tetragonal BiCa4Te2Br (I4/mmm); HSE06; theoretical band gap: 1.82 eV
rhombohedral W2Ta2O11 (R-3m), 2D sheet, 2-layer stack; rVV10; theoretical band gap: 2.89 eV
NiCu5 (P-3m1), (11-20) surface, 6.3 Å film; HSE06; theoretical band gap: 0.00 eV
(101) scheelite-type LuLiF4 surface, 9.2 Å slab; HISS+SOC; theoretical band gap: 9.29 eV; vs expt.: bulk LuLiF4 (scheelite, I41/a): band gap 11.0 eV
(100) monoclinic CuIrBa surface (C2/m), 15.9 Å slab; MS1; theoretical band gap: 0.00 eV
(110) cubic W3V surface (Fm-3m), 4.4 Å slab; WC; theoretical band gap: 0.00 eV
cubic MnCrNb2 (Fm-3m); PBEsol+SOC; theoretical band gap: 0.00 eV
orthorhombic Al3Ni5 (Pbam); HSE06; theoretical band gap: 0.00 eV
TaNb11, (001) film, about 15 Å thick; PBEsol; theoretical band gap: 0.00 eV
Ca3Ag2Zn (P4/mmm), (101) surface, 13.8 Å film; LDA; theoretical band gap: 0.00 eV
orthorhombic PbSn3Ti12 (Imm2); r2SCAN+rVV10; theoretical band gap: 0.00 eV
Fe5Co4Pd (P4/m), (101) surface, 10.4 Å film; HSE06; theoretical band gap: 0.00 eV